DFT results

[PBEsol+DMFT] Cr2ZrS4 (C2/m): largest lasting moment of a d shell in the paramagnet = 3.097 μB, largest instantaneous moment of a d shell = 3.360 μB
[r2SCAN+D3(BJ)] AgGeSeS2 (C2/m), nanosheet, 1-layer: mean distance to the nearest neighbour = 2.307 Å, height between the outermost atoms = 8.269 Å, lattice constant a = 3.514 Å, lattice constant b = 13.18 Å
[HSEsol] La2CuAl6Si4 (R-3m), (10-11) slab, 10.8 Å slab: density of states within about 0.2 eV of the Fermi level = 0.264 states/eV per atom
[DFT-r2SCAN] La2Ni (C2/m), (110) surface, 3.5 Å film: surface energy = 0.91 J/m²
[DFT-r2SCAN] Ba4Ti3O10 (Fmm2), S at the O position (S(O)) (site 2 of 4), 1-in-20 replacement: calculated widest gap near the Fermi level = 2.369 eV, calculated gap between filled and empty levels = 2.369 eV
[DFT-r2SCAN] Sr2CaPt7Si2 (C2/m), neutral Sr vacancy (V(Sr)), 36-atom cell, chemical potentials of the pure elements (remark: doubtful): defect formation energy = 2.62 eV
[DFT-PBEsol] LaAg3Al (I4mm): elastic constant C33 = 104.9 GPa, elastic constant C44 = 27.98 GPa, Poisson's ratio (Hill average) = 0.425
[TM] MgScIr2Ga2, slab model of the (11-20) surface, approx. thickness 9 Å, In instead of the outermost Ga: work function = 4.21 eV
[OFR2] Ta5V5Ge6 (Amm2): density of states within about 0.4 eV of the Fermi level = 0.638 states/eV per atom
[DFT-HSE06] half-Heusler TiIrAs (F-43m), (110) surface, 6.2 Å film: calculated band gap = 0.19 eV
[DFT-r2SCAN] YAlGeO5 (Pbam), Bi substituting for Ge, 1 in 4 (remark: doubtful): calculated widest gap near the Fermi level = 2.003 eV, calculated gap between filled and empty levels = 0.000 eV
[DFT-PBEsol] Zr3Fe2Au, slab model of the (101) surface, thickness ≈ 9 Å, indices referred to the ordered cell, Mn substituted for the outermost Fe: net moment = 0.39 μB per atom
[DFT (LDA)] CeIr2Sn2 (P4/nmm), (1 0 0) slab, 8.8 Å slab: net moment = 0.01 μB per atom
[GLLB-SC] Sn2PtS6 (C2/m): mean electron mass = 0.48 electron masses
[GFN1-xTB (tight binding)] ordered Sn0.125Ge0.75Si0.125 (Cm), neutral Ge vacancy (V(Ge)) (site 10 of 12), 48-atom simulation cell: density of states within about 0.4 eV of the Fermi level = 0.212 states/eV per atom
[DFT-HSE06] Ta7WC4 (Pm): density of states within about 0.4 eV of the Fermi level = 0.261 states/eV per atom
[DFT-r2SCAN] Ti2ZnGe3 (Amm2): density of states within about 0.2 eV of the Fermi level = 0.476 states/eV per atom
[rMGGAC] Mo2S2SeTe (Cm): hole mass (harmonic mean over directions) = 1.114 m_e
[DFT-PBEsol] Ti2Co2Pd (P4/mbm): energy of formation = -0.44 eV per atom
[MACE-MPA-0 (machine-learned potential)] Hf4MoGe3 (C2/c), Zn at the Ge position (Zn(Ge)) (next to 2 Ge and 8 Hf), 1-in-12 replacement: substitution energy = 0.98 eV
[SevenNet-0 (machine-learned potential)] Rh4CoAl5 (P4/mmm) (remark: without LO-TO splitting): top optical phonon = 372 cm⁻¹
[DFT-r2SCAN] Rh2Cu5 (P-1): lattice constant a = 4.456 Å, lattice constant b = 6.142 Å, lattice constant c = 6.738 Å
[DFT-r2SCAN] Ta2VMoC2 (P3m1): density of states within about 0.4 eV of the Fermi level = 0.406 states/eV per atom
[DFT-PBEsol] In3N2P (Cc), neutral O interstitial (O(i)), 36-atom cell, chemical potentials of the pure elements: defect formation energy = -1.12 eV
[PET-OMat-S (machine-learned potential)] Cd5SSeTe3 (R3m): shear modulus (Hill average) = 14.14 GPa, Young's modulus (Hill average) = 37.80 GPa, elastic constant C11 = 60.71 GPa, elastic constant C12 = 28.35 GPa, elastic constant C13 = 25.14 GPa, elastic constant C33 = 67.61 GPa
[DFT (LDA)] Cu3SbTe4 (Fmm2): density of states within about 0.4 eV of the Fermi level = 0.448 states/eV per atom
[DFT-PBEsol] NbWTi4Si2C8 (Pm): energy of formation = 0.00 eV per atom
[DFT-r2SCAN] Sr3IrN3 (P63/m), (0001) slab, 7.9 Å slab: work function = 2.84 eV
[PET-OMat-S (machine-learned potential)] tetragonal germanium phosphide (I4mm), neutral Ge on the P site (Ge(P)), 32-atom cell, Ge-rich growth conditions: defect formation energy = 0.67 eV
[DFT-r2SCAN] RbLi2F3 (I4/mmm), (1 0 0) slab, 5.8 Å slab: ionization potential = 7.06 eV
[vdW-DF2] SbNbO4 (C2/c) (remark: doubtful: it includes the strain energy of another functional's geometry): energy of formation = -2.33 eV per atom
[DFT-HSE06] Zr6In2N (Fm-3m), (1 1 1) slab, 10.3 Å slab: work function = 4.10 eV